Formula  System  Functional  Remark  Shortest bond from adsorbate N to surface Ir [Å]  Largest change in N-O bond length on adsorption [Å]  Largest change in N-N bond length on adsorption [Å]
N<sub>2</sub>O/(2×2)-O/Ir(111) with a quarter monolayer of fcc-site O  coverage 0.98 per nm², intact  r2SCAN+rVV10  at best metastable, as a reacted form is lower in r2SCAN+rVV10  2.00  -0.001  0.000